Computed values

H2O adsorbed on Al-terminated Ni2Al3(10-11) / rev-vdW-DF2 / d(O_ads–Al_surf), shortest: 2.04 Å / maximum O–H bond distance in the adsorbate: 0.99 Å